{"compound": "rhombohedral PbNi(BO3)2", "space_group": "#148", "method": "r2SCAN+U+rVV10", "maximum on-site magnetic moment [Bohr magnetons]": 1.73, "μ_0M_s [T]": 0.00, "energy change from FM to the most stable non-FM ordering [meV per magnetic atom]": -1}
{"compound": "trigonal barium bismuth ruthenium oxide Ba3Bi2RuO9", "space_group": "#165", "method": "DFT-r2SCAN", "mean atomic volume [Å^3/atom]": 16}
{"compound": "Mg56SnSi7N48", "space_group": "F222", "method": "DFT-r2SCAN", "computed bandgap energy [eV]": 2.1}
{"compound": "cubic intermetallic ZrAuIn", "space_group": "#216", "system": "(331) surface", "method": "DFT-r2SCAN", "remark": "may be polar", "E_surf [J/m^2]": 1.7}
{"compound": "rhombohedral uranium hafnium carbide UHf4C5", "space_group": "#166", "method": "r2SCAN+rVV10", "net magnetic moment μ [μB per atom]": 0.0}
{"compound": "cubic zirconium niobium nitride Zr3NbN4", "space_group": "#221", "method": "DFT-r2SCAN", "bulk modulus K [GPa]": 276}
{"compound": "rhombohedral lanthanum indium telluride LaIn2Te4", "space_group": "#166", "method": "rev-vdW-DF2", "computed bandgap energy [eV]": 0.0}
{"compound": "rhombohedral Bi3AsTe6", "space_group": "#160", "method": "DFT-r2SCAN", "absolute CBM offset between spin channels [eV]": 0.00, "CB to CB+1 separation ΔE at the CBM k-point [eV]": 0.20, "minimum splitting between the top two valence bands near the VBM [eV]": 0.31, "smallest principal effective mass of holes [m_e]": 0.07, "hole effective mass in the heaviest direction [m_e]": 0.26, "abs(Ev↑ − Ev↓) [eV]": 0.00}
{"compound": "wolframite-type scandium niobate", "space_group": "#13", "system": "hafnium-on-niobium substitution", "method": "r2SCAN, against HSE06's band edges", "acceptor ionization energy ΔEA from the valence band edge [eV]": 0.99, "ionisation energy of the defect's deepest level with respect to the closer band edge [eV]": 0.99}
{"compound": "tetragonal intermetallic ScRhAl5", "space_group": "#123", "system": "(113) surface", "method": "DFT-r2SCAN", "electron work function [eV]": 4.3}
{"compound": "orthorhombic intermetallic La3CuSn2", "space_group": "#62", "system": "(001) surface", "method": "DFT-PBEsol", "E_surf [J/m^2]": 1.0}
{"compound": "Mg2Ge3O8", "space_group": "P4332", "method": "DFT-r2SCAN", "shear modulus [GPa]": 63, "modulus of elasticity in tension [GPa]": 167}
{"compound": "Mg2C", "space_group": "Fm-3m", "system": "interstitial Pt", "method": "the study of a defect (r2SCAN, against HSE06's band edges)", "defect formation enthalpy at mid-gap EF under the growth conditions most favourable to the defect [eV]": 5.75, "midgap interstitial formation energy E_form relative to the elemental phase [eV]": 3.27}
{"compound": "triclinic lanthanum bismuth nickel oxide LaBi3Ni4O12", "space_group": "#1", "method": "r2SCAN+U", "mean atomic volume [Å^3/atom]": 12}
{"compound": "post-perovskite magnesium metagermanate", "space_group": "#63", "system": "interstitial phosphorus", "method": "the study of a defect (r2SCAN, against HSE06's band edges, with one trapped carrier's self-interaction removed)", "defect formation enthalpy at mid-gap EF under the growth conditions most favourable to the defect [eV]": 4.42}
{"compound": "Mg3Zn12SnS16", "space_group": "I-43m", "system": "(110) surface", "method": "DFT-r2SCAN", "E_surf [J/m^2]": 0.4}